DFT results

HSE06 gives Pt$_{4}$Ag (I4/m) a calculated energy band gap of 0.00 eV.